SnCsClI2 (Pmmm) | HSE06@PBE | theoretical band gap: 2.2 eV
Au3Li (P63/mmc) | PW91 | theoretical band gap: 0.0 eV
Mo2TeSSe2 (R3m), 1/1 superlattice | LDA (VWN) | theoretical band gap: 0.3 eV
cubic BaZrO3 (Pm-3m) | PBE | theoretical band gap: 3.2 eV; vs lab value: band gap = 5.3 eV (cubic perovskite)
Pd2Ni2SiGe3 (Pm), 1/1 superlattice | PBEsol | theoretical band gap: 0.0 eV
Bi2SeTe2, atomically thin sheet, 180°-twisted bilayer, Te-on-Te stacking | LDA | theoretical band gap: 0.6 eV
GaInSeTe, atomically thin sheet | HSE06@PBE | theoretical band gap: 1.0 eV
CuI, atomically thin sheet, 180°-twisted bilayer with I in the hollow position | PBE+D3(BJ) | theoretical band gap: 1.9 eV
ZnCdO2 (P-4m2) | r2SCANh | theoretical band gap: 1.2 eV
ZrTe2, atomically thin sheet, parallel-stacked bilayer, Te on top of Te | LDA (VWN) | theoretical band gap: 0.0 eV
Sb2SeTe2, atomically thin sheet | MS2 | theoretical band gap: 0.9 eV
SrBaF4 (P4/mmm), 1/1 superlattice | GW (G₀W₀@PBE) | theoretical band gap: 9.4 eV
SnS2, atomically thin sheet, 180°-twisted bilayer, S-on-S stacking | r2SCAN+rVV10 | theoretical band gap: 1.7 eV
GaInSe2, atomically thin sheet, 180°-twisted bilayer, Se-on-Se stacking | r2SCAN+rVV10 | theoretical band gap: 1.6 eV
PtPdGeSi (Pmc21), 1/1 superlattice | PBEsol | theoretical band gap: 0.0 eV
Hf2S2TeSe (P3m1), 2/2 superlattice | rev-vdW-DF2 | theoretical band gap: 0.0 eV
InSe, atomically thin sheet, 180°-twisted bilayer, Se-on-In stacking | LDA | theoretical band gap: 0.9 eV
HfScV2Al4Sb4 (C222), 2 + 2 superlattice | PBEsol | theoretical band gap: 0.0 eV
Cs2SnCdI6 (P4/m) | PBE0 | theoretical band gap: 2.0 eV
MoGeSi (Cmmm) | r2SCAN | theoretical band gap: 0.0 eV
GaNiZn2Sb2 (P-4m2), 2 + 2 superlattice | PBEsol | theoretical band gap: 0.0 eV
HfSeTe, atomically thin sheet, parallel-stacked bilayer, Te on top of Te | PBE | theoretical band gap: 0.0 eV
SnInAg2 (P2/m), 1/1 superlattice | r2SCAN | theoretical band gap: 0.0 eV
AlNiCuTi (P4mm) | WC | theoretical band gap: 0.0 eV